Q: What does RPBE on r2SCAN geometries give for interstitial Sn in Ti2CN (space group I41/amd) (an ordered alloy) (remark: not checked against measurements; it pushes an atom of N off its site)?
A: The dissolution energy of Sn, referenced to bulk Sn is 11.88 eV.

Task: estimate the rev-vdW-DF2 on r2SCAN+rVV10 geometries result for one N2 molecule in a-InGaZnO$_{4}$ (lowest-energy site in one cell, centered 1.25 Å from the nearest atom of the pristine glass, shortest contact N–In 2.45 Å) (remark: not checked against measurements; a learned potential made the glass; bonds of the glass change).
Answer: E$_{sol}$ (vs. free gas, < 0 if bound) 1.41 eV

Task: estimate the r2SCAN result for interstitial Mo in amorphous SrTiO$_{3}$ (q = +6, midgap Fermi level, mean over the most stable site in each supercell) (remark: not checked against measurements; a learned potential made the glass).
Answer: E$_{sol}$ (ref. bulk Mo) -0.02 eV and formation energy with μ_Mo set to the energy of an isolated Mo atom -5.64 eV

Q: What does PBEsol on r2SCAN geometries give for substitutional K on the Ni site in cubic trinickel silicide (Ni$_{3}$Si) (space group Pm$\bar{3}$m) (remark: not checked against measurements)?
A: The K impurity formation energy, referenced to bulk K and bulk Ni is 6.81 eV.

Q: What does r2SCAN+rVV10 on rescaled r2SCAN geometries give for a Cl interstitial defect in trigonal tantalum hemicarbide (Ta$_{2}$C) (space group P$\bar{3}$m1) (preferred site, Cl from HCl with H$_{2}$ evolution) (remark: not checked against measurements; the lowest interstitial has a host atom off its site, which may take a high barrier to reach; in the undisturbed crystal it would dissolve less, bind to vacancies more strongly and perhaps move faster)?
A: The E$_{sol}$ (no ZPE) is 5.46 eV and the solution energy including r2SCAN zero-point energy is 5.48 eV.

Task: estimate the HSE06 on r2SCAN geometries result for interstitial Mo in amorphous Y$_{2}$O$_{3}$ (in the 0 charge state, mean over the most stable site of each cell) (remark: not checked against measurements; a learned potential made the glass; charge or spin leaves the guest in some cells; the glass settled further in some cells).
Answer: formation energy with μ_Mo set to the energy of an isolated Mo atom -1.49 eV

Task: estimate the PBEsol on r2SCAN geometries result for substitutional W on the Si site in orthorhombic zirconium disilicide (ZrSi$_{2}$) (space group Cmcm) (most favorable crystallographically distinct site) (remark: not checked against measurements).
Answer: W impurity formation energy, referenced to bulk W and bulk Si 2.57 eV

Q: What does r2SCAN+rVV10 on rescaled r2SCAN geometries give for interstitial O in Mo2C (space group Pbcn) (most stable site, O taken from H2O with release of H2) (remark: not checked against measurements; the lowest interstitial has a host atom off its site, which may take a high barrier to reach; in the undisturbed crystal it would dissolve less, bind to vacancies more strongly and perhaps move faster)?
A: The E$_{sol}$ (no ZPE) is 1.94 eV and the solution energy including r2SCAN zero-point energy is 1.75 eV.

Task: estimate the r2SCAN result for Cr on Hf's site in HfC (space group Fm-3m) (remark: not checked against measurements).
Answer: Cr impurity formation energy, referenced to bulk Cr and bulk Hf 3.45 eV

Task: estimate the PBEsol on r2SCAN geometries result for interstitial Al in amorphous Ti$_{47}$N$_{33}$O$_{20}$ (seeded in the largest open-volume sites and relaxed, site-averaged) (remark: not checked against measurements; a learned potential made the glass).
Answer: E$_{sol}$ (ref. bulk Al) -0.10 eV

Q: What does PBEsol on r2SCAN geometries give for interstitial Mg in amorphous Ru$_{70}$Ta$_{30}$ (seeded in the largest open-volume sites and relaxed, site-averaged) (remark: not checked against measurements; a learned potential made the glass)?
A: The E$_{sol}$ (ref. bulk Mg) is 0.66 eV.

Q: What does HSE06 on r2SCAN geometries give for an extra Ta atom in organosilicate glass (SiCOH) with two methyl groups to three Si (charge +2, Fermi level at mid-gap, mean over cells' lowest sites) (remark: not checked against measurements; the glass is a bond-switching model)?
A: The formation energy with μ_Ta set to the energy of an isolated Ta atom is -2.61 eV.

Task: estimate the PBEsol on r2SCAN geometries result for a Cr interstitial defect in tetragonal ditungsten nitride (W$_{2}$N) (space group I4$_{1}$/amd) (remark: not checked against measurements; the host's order may not be its lowest).
Answer: dissolution energy of Cr, referenced to bulk Cr 5.33 eV

Task: estimate the optB86b-vdW on r2SCAN geometries result for substitutional Ag on the Si site in cubic ruthenium monosilicide (RuSi) (space group Pm$\bar{3}$m) (chemical potentials bounded by the elemental phases or spontaneous vacancy formation, competing compounds not considered) (remark: not checked against measurements; may not be converged with the cell's size).
Answer: solution energy of Ag under Ru-rich conditions, relative to bulk Ag 1.53 eV and solution energy of Ag under Si-rich conditions, relative to bulk Ag 2.13 eV

Q: What does RPBE give for Cl trapped at a vacancy in cubic iron (Fe) (space group Im$\bar{3}$m) (ferromagnetic, Cl with 14 Fe neighbors, vacancy formation included, Cl referenced to gas-phase Cl$_{2}$) (remark: not checked against measurements)?
A: The E$_{sol}$ (no ZPE) is 2.65 eV and the heat of solution with zero-point correction is 2.64 eV.

Q: What does rev-vdW-DF2 on r2SCAN+rVV10 geometries give for one H2O molecule in a-Na$_{2}$Si$_{2}$O$_{5}$ (lowest-energy site in one cell, centered 2.34 Å from the nearest atom of the pristine glass, shortest contact H–O 1.58 Å) (remark: not checked against measurements; a learned potential made the glass; for the intact gas, which may also react with the glass)?
A: The E$_{sol}$ (vs. free gas, < 0 if bound) is -1.12 eV.